According to rVV10, a neutral Ta self-interstitial (Ta_i) in PtTaTe5 (P21/m, No. 11) (28-atom supercell) has a DOS within ~0.4 eV of E_F of 0.379 states/eV per atom.